Calculations on an O atom (neighbours Ga at 1.85 Å (which has 4 O), Ga at 1.87 Å (4 O), Zn at 2.07 Å (5 O); 2.59 Å from the defect) at interstitial H (charge -1; as H on metal; nearest metals Zn at 1.7 Å, Zn at 1.7 Å, Ga at 2.6 Å, Ga at 3.0 Å and Zn at 3.4 Å) in a-GaZnO (Ga:Zn = 1:1) with r²SCAN (remark: such values missed their lab check; a learned potential made the glass; the structure isn't a minimum in HSE06; usually not the lowest form at this charge) yield an electric quadrupole coupling constant C_Q of the O-17 nucleus of 5.60 MHz and a η (EFG) of 0.04.
Calculations on an O atom (bonded to 3 Ga; 3.40 Å from the defect) at an O vacancy (charge 0; the missing O was bonded to 3 Ga; nearest metals Ga at 1.5 Å, Ga at 1.7 Å, Ga at 2.4 Å, Ga at 3.1 Å and Ga at 3.4 Å) in amorphous Ga-Zn oxide (Ga:Zn = 5:1) with LAK on r2SCAN geometries (remark: such values missed their lab check; a learned potential made the glass) yield an electric quadrupole coupling constant C_Q of the O-17 nucleus of 5.35 MHz.
Calculations on an O atom (bonded to 2 In and 1 Ga at 1.86 to 2.17 Å) in amorphous mixed oxide of indium, gallium and zinc in the atomic proportions 2:3:1 (defect-free, melt-quenched sample 7) with r²SCAN (remark: such values missed their lab check; a learned potential made the glass) yield an electric quadrupole coupling constant C_Q of the O-17 nucleus of 4.53 MHz and a η (EFG) of 0.69.
Calculations on an O atom (neighbours Ga at 1.83 Å (which has 4 O), Ga at 1.86 Å (4 O), Ga at 1.93 Å (4 O); 2.45 Å from the defect) at interstitial H (charge -1; as H on metal; nearest metals Ga at 1.7 Å, Ga at 1.8 Å, Ga at 2.7 Å, Ga at 3.2 Å and Ga at 3.2 Å) in a-InGaO (In:Ga = 1:5) with r²SCAN (remark: such values missed their lab check; a learned potential made the glass; usually not the lowest form at this charge) yield an electric quadrupole coupling constant C_Q of the O-17 nucleus of 5.54 MHz and a η (EFG) of 0.68.
Calculations on an O atom (bonded to 1 In, 1 Ga and 1 Zn; 2.57 Å from the defect) at interstitial H (charge +1; as a hydroxyl; nearest metals Ga at 2.4 Å, Ga at 2.6 Å, In at 2.6 Å, Zn at 2.8 Å and In at 3.3 Å) in amorphous mixed oxide of indium, gallium and zinc in the atomic proportions 1:4:1 with HSE06 on r2SCAN geometries (remark: such values missed their lab check; a learned potential made the glass; includes a lasting rearrangement of the glass) yield an electric quadrupole coupling constant C_Q of the O-17 nucleus of -4.43 MHz.
With LAK on r2SCAN geometries, we obtain for an O atom (bonded to 1 In and 2 Ga; 3.17 Å from the defect) at interstitial H (charge -1; as a hydroxyl; nearest metals In at 2.6 Å, In at 2.6 Å, Ga at 2.7 Å, Ga at 2.8 Å and Ga at 3.0 Å) in amorphous mixed oxide of indium, gallium and zinc in the atomic proportions 1:2:1 (remark: such values missed their lab check; a learned potential made the glass; metals trap two of the electrons, and in HSE06 such forms are almost never as stable as charge +1; includes a lasting rearrangement of the glass) an electric quadrupole coupling constant C_Q of the O-17 nucleus of 5.34 MHz.
Calculations on an O atom (bonded to 3 In and 1 Ga at 1.91 to 2.21 Å) in amorphous In-Ga oxide (In:Ga = 1:2) (defect-free, quenched sample 5) with HSE06 on r2SCAN geometries (remark: such values missed their lab check; a learned potential made the glass) yield an electric quadrupole coupling constant C_Q of the O-17 nucleus of 1.45 MHz.
With r²SCAN, we obtain for an O atom (bonded to 3 Ga; 3.06 Å from the defect) at an O vacancy (charge 0; the missing O was bonded to 2 Ga and 1 Zn; nearest metals Ga at 1.5 Å, Ga at 1.7 Å, Zn at 2.6 Å, Zn at 3.2 Å and Ga at 3.6 Å) in a-GaZnO (Ga:Zn = 2:1) (remark: such values missed their lab check; a learned potential made the glass) an electric quadrupole coupling constant C_Q of the O-17 nucleus of 5.96 MHz and a η (EFG) of 0.16.